Calculated properties

the aqueous cleavage of the Si-N bond of Si(OH)3-NHSiH3 (a cluster model of silicon nitride) by water (helped by ethylenediamine), 3 further explicit waters, etchant at 1 mol/L, an alternative to the lowest path found, associative path / ωB97M-V/C-PCM//B3LYP-D4 (remark: this method missed its lab check; ωB97M-V's Si-N barriers are far below those from measured etch rates) / Gibbs energy barrier at 25 °C (largest rise from the reactants or any minimum reached first): 73.1 kJ/mol
the reactant complex of the gas-phase abstraction WF6 + CH3 → WF5 + CH3F, doublet / ωB97X-D3(BJ) / W-F distance (bond that the reaction breaks): 1.83 Å / W-F Mayer bond order (bond that the reaction breaks): 1.09 / C-F distance (bond that the reaction forms): 3.30 Å / C-F Mayer bond order (bond that the reaction forms): 0.00
decomposition of adsorbed Al(C<sub>2</sub>H<sub>5</sub>)<sub>2</sub>Cl to adsorbed Al(C<sub>2</sub>H<sub>5</sub>)Cl and adsorbed C<sub>2</sub>H<sub>5</sub> on Al/Ni-terminated NiAl(110) / harmonic transition-state theory on RPBE//rev-vdW-DF2 / log10 of the forward rate constant in s⁻¹ (200 °C): 8.0 / log10 of the forward rate constant in s⁻¹ (300 °C): 8.7 / log10 of the forward rate constant in s⁻¹ (400 °C): 9.2 / log10 of the backward rate constant in s⁻¹ (300 °C, per site at unit coverages): 8.9 / log10 of the reaction probability per collision from the gas (300 °C): -7.3
wurtzite AlN (space group P63mc), Li on Al's site, in its lowest form at each charge / DD-r2SCAN (remark: not checked against measurements) / relaxation volume (charge 0): 4.5 Å³ / slope of the formation energy with tensile biaxial strain in the (001) plane (charge 0): -123 meV/% / slope of the formation energy with tensile strain under uniaxial stress along [100] (charge 0, minimum over orientations): -66 meV/% / slope of the formation energy with tensile strain under uniaxial stress along [100] (charge 0, maximum over orientations): -33 meV/%
amorphous InGaZnO4, O atom (bonded to 2 In and 1 Zn; to 2 In, 1 Ga and 1 Zn without the defect; 2.57 Å from the defect) at an O vacancy holding one H (charge +1; as H on metal; the missing O was bonded to 1 In, 1 Ga and 2 Zn; nearest metals Ga at 1.9 Å, Zn at 2.3 Å, Zn at 2.4 Å, In at 2.5 Å and Zn at 3.2 Å) / r2SCAN (remark: not checked against measurements; a learned potential made the glass; without the cell's charged background, about 0.2 eV higher per unit of positive charge; with the core hole its sign may differ) / initial-state O 1s binding-energy shift (relative to its element's mean in the defect-free film): -0.08 eV / initial-state O 1s binding-energy shift (relative to the same atom without the defect): -0.04 eV
the reaction CpH* → (Cp)* + H* on N/Ti-terminated TiN(100) / rev-vdW-DF2 / C-H distance in the transition state (breaking bond): 1.39 Å / magnitude of the transition state's imaginary frequency (rigid slab): 1181 cm-1 / net Bader charge on the adsorbate in the transition state: -0.16 e / zero-point correction to the forward barrier: -0.15 eV
polar Pca2₁ phase of HfO<sub>2</sub> with 6.25 cat.% Sc and 6.25 cat.% Ta, zero external stress, random alloy modelled by one Hf<sub>28</sub>Sc<sub>2</sub>Ta<sub>2</sub>O<sub>64</sub> SQS / r2SCAN+rVV10 / effective coordination number of Sc: 6.6 / mean bond length of Sc: 2.153 Å / effective coordination number of Hf: 6.8 / mean bond length of Hf: 2.129 Å / effective coordination number of Ta: 6.7 / mean bond length of Ta: 2.045 Å
amorphous In-Ga-Zn oxide (In:Ga:Zn = 3:1:2), In atom (with a share of the trapped electrons; neighbours O at 2.09, 2.23 and 2.27 Å; nearest metal In at 2.90 Å; 3.72 Å from the defect) at interstitial H (charge -1; as a hydroxyl; nearest metals Zn at 2.3 Å, Ga at 2.4 Å, Zn at 2.7 Å, In at 2.8 Å and Ga at 2.8 Å) / LAK ΔSCF on r2SCAN geometries (remark: not checked against measurements; a learned potential made the glass; it may ionize in a larger cell; metals trap two of the electrons, and in HSE06 such forms are almost never as stable as charge +1; includes a lasting rearrangement of the glass; without the cell's charged background, about 0.2 eV higher per unit of positive charge) / core-level In 3d binding-energy shift (relative to its element's mean in the defect-free film): -0.41 eV
AlEt3 adsorbed on bare Ti(0001), non-dissociative adsorption, θ = 0.84 nm⁻² / vdW-DF2 (remark: at best metastable, as a reacted form is lower in r2SCAN+rVV10) / shortest bond from adsorbate Al to surface Ti: 2.79 Å
a free-standing (011) film of 8 cation layers cut from polar orthorhombic (Pca21) Hf0.5Zr0.5O2, polar axis c, Hf and Zr in alternate planes, with 4 H2O taken up on each face per 37 Å² cell / PBEsol on r2SCAN+rVV10 geometries (remark: not checked against measurements; some molecules are loosely bound and turn easily; sensitive to the arrangement of H) / vacuum level at the polarization's positive face minus that at its negative face: -1.68 eV
aqueous half-reaction [RuO2F(OH)(H2O)] + H2O + 2 e⁻ ⇌ [RuF(OH)5]²⁻ / r2SCAN-D4/SMD//B3LYP-D4 with no outer waters and a literature proton hydration energy (remark: the same calculation in ωB97M-V/SMD missed its lab check; the method's mean absolute error on like measurements is 0.26 V; a species may have a lower form) / standard reduction potential vs SHE: 0.30 V
disilicon dinitride oxide (space group Cmc2<sub>1</sub>), complex of an aluminum dopant on a silicon site and an interstitial hydrogen atom, charge 0, atom: Al with 1 O at 1.70 Å and 3 N at 1.80 to 1.96 Å, part of the defect / r2SCAN / Bader charge of Al (ground state): 2.44 e
amorphous In-Ga oxide (In:Ga = 1:1), O atom (bonded to 1 In and 2 Ga; 2.72 Å from the defect) at an O vacancy holding one H (charge -1; as H on metal; the missing O was bonded to 3 In; nearest metals In at 1.7 Å, In at 1.9 Å, In at 2.4 Å, Ga at 3.4 Å and In at 3.4 Å) / r2SCAN (remark: such values missed their lab check; a learned potential made the glass; metals trap two of the electrons, and in HSE06 such forms are almost never as stable as charge +1) / quadrupole coupling C_Q of ¹⁷O: 4.94 MHz / field-gradient asymmetry η: 0.54
transfer of C<sub>2</sub>H<sub>4</sub> from adsorbed Rh(C<sub>2</sub>H<sub>4</sub>) to the Rh(111) surface, leaving a Rh adatom / optB88-vdW//rev-vdW-DF2 (remark: this method puts whole depositions too far uphill) / reaction energy (each species adsorbed separately): 0.35 eV
amorphous-phase In<sub>2</sub>O<sub>3</sub>, O atom (bonded to 4 In at 2.16 to 2.28 Å), pristine, quenched model 2 / r2SCAN with semicore states (remark: such values missed their lab check; a learned potential made the glass) / quadrupole coupling C_Q of ¹⁷O: -2.84 MHz
the gas-phase protolysis Co(tmeda)Cl2 + HCOOH → Co(tmeda)(HCOO)Cl + HCl, tmeda: tetramethylethylenediamine / collision-limit rate theory on ωB97M-V//ωB97X-D3(BJ) (remark: this method missed its lab check on rates; no saddle was found, and the real rate may be far lower; a second search found a slower path, over a saddle) / log10 of an upper bound on the reaction probability per collision (100 °C, high-pressure limit): -5.2 / log10 of an upper bound on the reaction probability per collision (200 °C, high-pressure limit): -4.4 / log10 of an upper bound on the reaction probability per collision (300 °C, high-pressure limit): -3.9 / log10 of an upper bound on the reaction probability per collision (400 °C, high-pressure limit): -3.5
an isolated pair of neutral Cl and I atoms, lowest electronic state found, classical scattering by the repulsive part of the potential, by centre-of-mass energy / scalar-relativistic LDA (remark: not checked against measurements) / momentum-transfer cross section (at 100 eV): 4.63 Å² / momentum-transfer cross section (at 300 eV): 2.78 Å² / momentum-transfer cross section (at 1000 eV): 1.39 Å² / momentum-transfer cross section (at 3000 eV): 0.669 Å²
polar orthorhombic (Pca21) Hf0.5Zr0.5O2 with Si on 6.25% of the cation sites, stress-free, one quasi-random Hf15Zr15Si2O64 cell / LDA (remark: not checked against measurements; uncertain, as one strain is very soft) / Hill bulk modulus: 176 GPa / Hill shear modulus: 72 GPa
the gas-phase dissociative electron attachment e⁻ + CoH2F → CoHF⁻ + H / B2GP-PLYP-D3(BJ)//ωB97X-D3(BJ) (remark: not checked against measurements; a ground state's spin is unsure; a species has a lower, rearranged form; spin-contaminated) / thermochemical threshold energy at 0 K: -0.73 eV
gas-phase reaction Ir(MeCp)(chd) → Ir(chd) + MeCp, chd: 1,3-cyclohexadiene / ωB97M-V//PBE0-D3(BJ) (remark: not checked against measurements) / bond dissociation enthalpy at 298 K: 528.4 kJ/mol / Gibbs energy of reaction at 298 K and 1 bar: 463 kJ/mol / Gibbs energy of reaction at 500 K and 1 bar: 418 kJ/mol / Gibbs energy of reaction at 700 K and 1 bar: 373 kJ/mol
amorphous In-Zn oxide (In:Zn = 1:3), Zn atom (bonded to 4 O at 1.92 to 2.05 Å), defect-free, quenched sample 1 / r2SCAN (remark: such values missed their lab check; a learned potential made the glass) / quadrupole coupling C_Q of ⁶⁷Zn: 17.3 MHz / field-gradient asymmetry η: 0.47
atomic H adsorbed on Ni/Si-terminated NiSi(111) precovered with 7.8 Si per nm², 1.16 nm² cell / RPBE//rev-vdW-DF2 (remark: the same calculation in rev-vdW-DF2 missed its lab check on clean surfaces; the surface itself rearranges) / formation energy (against H2(g)): -0.19 eV / change in adsorption energy from the clean surface (positive if weaker): 0.34 eV
gaseous Ir(C5Me5), name: (pentamethylcyclopentadienyl)iridium / ωB97X-D3(BJ) (remark: a ground state's spin is unsure) / Hirshfeld charge on the Ir atom: -0.03 e / Hirshfeld charge on the pentamethylcyclopentadienyl ligand: 0.03 e / Hirshfeld spin population on the Ir atom: 1.60 / Hirshfeld spin population on the pentamethylcyclopentadienyl ligand: 0.40
OH-terminated α-cristobalite SiO<sub>2</sub>(101) bearing 4.9 single Si–OH groups per square nanometer, surface O atom (bonded to H and Si, and to Ga of the adsorbate; donating an H bond to O; 0.1 Å below the adsorbate-free surface's top heavy atom) beside the adsorbed product of the step O-GaEt2* + H2O → O-GaEt(OH)* + C2H6 (earlier: GaEt3 binds at O-H and loses Et as C2H6), at a coverage of 0.61/nm² / r2SCAN ΔSCF on r2SCAN+rVV10 geometries (remark: its lab check passed, but had no case like this; the product may have lower forms) / core-level O 1s binding energy (from the vacuum level of the adsorbate-free surface, calibrated to one measured line): 539.49 eV / core-level O 1s binding-energy shift (relative to the substrate's own line): 1.51 eV / initial-state part of the O 1s shift (relative to the substrate's own line): 1.37 eV / final-state (screening) part of the O 1s shift (relative to the substrate's own line): 0.14 eV